First-principles data

compound	space group	theory	remark	mixing energy relative to Ba4SrAu2O8 and Ba4SrAu2S8 in the I4/mmm structure [meV per atom]
Ba4SrAu2S2O6	C2/m, #12	HSE06	doubtful: it includes the strain energy of another functional's geometry	64.28
Ba4SrAu2S4O4	Immm	HSE06	doubtful: it includes the strain energy of another functional's geometry	117.1